PtIr3Ge2Si2 [Amm2] / SevenNet-0 (machine-learned potential) / atomic volume: 15 Å^3/atom